Simulation summary

With ωB97X-D3(BJ), we obtain for the abstraction reaction ZrCl4 + CH3 → ZrCl3 + CH3Cl in the gas phase a d(Zr-Cl) for the reacting bond of reactant 1 of 2.31 Å, a Mayer bond order (MBO) of the reactive Zr–Cl bond in the first reactant of 1.12 and a q_Hirshfeld(Zr) in the first reactant of 0.63 e.
Calculations on gaseous ZrCl3(OEt)⁻ (doublet, anion of: trichloro(ethoxo)zirconium) with ωB97X-D3(BJ) yield a distance from the zirconium centre to a ligand chlorine atom of 2.456 Å, a d(Zr–O) of 1.953 Å, a smallest ∠(Cl–Zr–Cl) of 96 deg, a maximum Cl-Zr-Cl angle of 136 deg, a Cl-Zr-O bond angle (min.) of 97 deg and a ∠(Cl–Zr–O)_max of 137 deg.
With ωB97X-D3(BJ), we obtain for the transition state of the gas-phase ligand exchange ZrCl4 + SiH2I2 → ZrCl3I + SiH2ClI (singlet path) a breaking Zr–Cl bond length of 2.59 Å, a Zr-Cl Mayer bond order (breaking bond) of 0.53, a breaking Si–I bond length of 2.73 Å, a Si-I Mayer bond order (breaking bond) of 0.63, a forming Zr–I bond length of 2.81 Å and a Mayer bond order between the bond-forming Zr and I atoms of 0.73.
With ωB97X-D3(BJ), we obtain for gaseous ZrCl(OMe)⁺ (doublet, cation of: chloro(methoxo)zirconium) a d(Zr–Cl) of 2.273 Å, a d(Zr–O) of 1.825 Å and a Cl–Zr–O interatomic angle of 110 deg.
With ωB97X-D3(BJ), we obtain for gaseous ZrCl3⁻ (singlet, anion of: zirconium trichloride) (remark: a ground state's spin is unsure) a distance from the zirconium centre to a ligand chlorine atom of 2.400 Å, a smallest ∠(Cl–Zr–Cl) of 118 deg and a maximum Cl-Zr-Cl angle of 122 deg.
With ωB97X-D3(BJ), we obtain for gaseous ZrCl3(OMe) (name: trichloro(methoxo)zirconium) a distance from the zirconium centre to a ligand chlorine atom of 2.340 Å, a d(Zr–O) of 1.866 Å, a smallest ∠(Cl–Zr–Cl) of 110 deg, a maximum Cl-Zr-Cl angle of 111 deg, a Cl-Zr-O bond angle (min.) of 108 deg and a ∠(Cl–Zr–O)_max of 109 deg.
With ωB97X-D3(BJ), we obtain for the gas-phase ZrCl4 + AlI3 ligand-exchange product complex before dissociation into ZrCl3I and AlClI2 (spin-zero state) a zirconium–chlorine distance for the bond that the reaction cleaves of 2.70 Å, a Zr-Cl Mayer bond order (bond broken by the reaction) of 0.44, an aluminum–iodine distance for the bond that the reaction cleaves of 4.97 Å, an Al-I Mayer bond order (bond broken by the reaction) of 0.00, a Zr–I distance (bond formed in the reaction) of 2.65 Å and a bond order (Mayer) of the Zr–I bond formed on going from reactants to products of 1.26.
Calculations on the vapor-phase conversion of ZrF4 and SiH2Cl2 into ZrClF3 and SiH2ClF by exchange of ligands with ωB97X-D3(BJ) yield a distance between the newly bonded Zr and Cl atoms in the first product of 2.34 Å, a Zr-Cl Mayer BO (bond formed, product 1) of 1.04, a Hirshfeld charge of Zr in the first product of 0.96 e, a r(Si–F) for the bond formed in the second product of 1.59 Å, a Mayer bond order of the second product's new silicon–fluorine bond of 1.11 and a charge on the silicon centre in the second product by Hirshfeld partitioning of 0.44 e.
With ωB97X-D3(BJ), we obtain for gaseous ZrCl3(SMe)⁺ (doublet, cation of: trichloro(methanethiolato)zirconium) a distance from the zirconium centre to a ligand chlorine atom of 2.282 Å, a d(Zr–S) of 2.608 Å, a smallest ∠(Cl–Zr–Cl) of 115 deg, a maximum Cl-Zr-Cl angle of 117 deg, a Cl-Zr-S bond angle (min.) of 100 deg and a ∠(Cl–Zr–S)_max of 105 deg.
Calculations on gaseous ZrCl3(NH2) with PBE0-D3(BJ) yield an interatomic distance between the central zirconium atom and the chlorine atom of the ligand of 2.336 Å, an interatomic distance between the central zirconium atom and the nitrogen atom of the ligand of 1.989 Å, an IAO partial charge of the central Zr atom of 1.34 e and a Bader charge of the central Zr atom of 2.40 e.
Calculations on gaseous ZrCl2(OMe)2⁺ (doublet, cation of: dichlorodimethoxozirconium) with ωB97X-D3(BJ) yield a distance from the zirconium centre to a ligand chlorine atom of 2.301 Å, a minimum center–ligand bond length r(Zr–O) of 1.845 Å, a largest Zr–O separation between centre and ligand of 2.185 Å, a Cl–Zr–Cl angle of 115 deg, a Cl-Zr-O bond angle (min.) of 102 deg and a ∠(Cl–Zr–O)_max of 114 deg.
Calculations on gaseous ZrCl3(OPh)⁺ (doublet, cation of: trichloro(phenoxo)zirconium) with ωB97X-D3(BJ) yield a distance from the zirconium centre to a ligand chlorine atom of 2.289 Å, a d(Zr–O) of 2.025 Å, a smallest ∠(Cl–Zr–Cl) of 111 deg, a maximum Cl-Zr-Cl angle of 113 deg, a Cl-Zr-O bond angle (min.) of 105 deg and a ∠(Cl–Zr–O)_max of 108 deg.
With ωB97X-D3(BJ), we obtain for the gas-phase conversion of ZrCl4 to Zr(OOH)Cl3 via protonolysis by H2O2 with release of HCl a d(Zr-Cl) for the reacting bond of reactant 1 of 2.31 Å, a Mayer bond order (MBO) of the reactive Zr–Cl bond in the first reactant of 1.12, a q_Hirshfeld(Zr) in the first reactant of 0.63 e, a second reactant's reacting H–O bond length of 0.97 Å and a Mayer's bond order for the reacting hydrogen-oxygen bond in the second-listed reactant of 0.98.
With ωB97X-D3(BJ), we obtain for the vapor-phase conversion of ZrF4 and AlCl3 into ZrClF3 and AlCl2F by exchange of ligands a distance between the newly bonded Zr and Cl atoms in the first product of 2.34 Å, a Zr-Cl Mayer BO (bond formed, product 1) of 1.04, a Hirshfeld charge of Zr in the first product of 0.96 e, a r(Al–F) for the bond formed in the second product of 1.64 Å, a Mayer bond order of the second product's new aluminum–fluorine bond of 1.15 and a charge on the aluminum centre in the second product by Hirshfeld partitioning of 0.64 e.
With ωB97X-D3(BJ), we obtain for the product complex of the gas-phase ligand exchange ZrCl4 + Al(CH3)3 → Zr(CH3)Cl3 + Al(CH3)2Cl (singlet) a zirconium–chlorine distance for the bond that the reaction cleaves of 2.58 Å, a Zr-Cl Mayer bond order (bond broken by the reaction) of 0.57, an aluminum–carbon distance for the bond that the reaction cleaves of 4.29 Å, an Al-C Mayer bond order (bond broken by the reaction) of 0.00, a Zr–C distance (bond formed in the reaction) of 2.16 Å and a bond order (Mayer) of the Zr–C bond formed on going from reactants to products of 1.18.
Calculations on gaseous ZrCl2Br2⁻ (doublet, anion of: dibromodichlorozirconium) with ωB97X-D3(BJ) yield a distance from the zirconium centre to a ligand chlorine atom of 2.413 Å, a distance from the zirconium centre to a ligand bromine atom of 2.570 Å, a Br–Zr–Br angle of 125 deg, a Br–Zr–Cl interatomic angle of 102 deg and a Cl–Zr–Cl angle of 128 deg.
With ωB97X-D3(BJ), we obtain for gaseous ZrClBr2 (name: dibromochlorozirconium) a d(Zr–Cl) of 2.326 Å, a distance from the zirconium centre to a ligand bromine atom of 2.472 Å, a Br–Zr–Br angle of 120 deg and a Br–Zr–Cl interatomic angle of 120 deg.
With ωB97X-D3(BJ), we obtain for the reactant complex of the gas-phase ligand exchange ZrCl4 + Zn(C2H5)2 → Zr(C2H5)Cl3 + Zn(C2H5)Cl (singlet) a zirconium–chlorine distance for the bond that the reaction cleaves of 2.39 Å, a Zr-Cl Mayer bond order (bond broken by the reaction) of 0.94, a zinc–carbon distance for the bond that the reaction cleaves of 2.05 Å, a Zn-C Mayer bond order (bond broken by the reaction) of 0.68, a Zr–C distance (bond formed in the reaction) of 2.51 Å and a bond order (Mayer) of the Zr–C bond formed on going from reactants to products of 0.38.
With ωB97X-D3(BJ), we obtain for the gas-phase ZrCl4 + Zn(C2H5)2 ligand-exchange product complex before dissociation into Zr(C2H5)Cl3 and Zn(C2H5)Cl (spin-zero state) a zirconium–chlorine distance for the bond that the reaction cleaves of 2.60 Å, a Zr-Cl Mayer bond order (bond broken by the reaction) of 0.57, a zinc–carbon distance for the bond that the reaction cleaves of 4.87 Å, a Zn-C Mayer bond order (bond broken by the reaction) of 0.00, a Zr–C distance (bond formed in the reaction) of 2.17 Å and a bond order (Mayer) of the Zr–C bond formed on going from reactants to products of 1.04.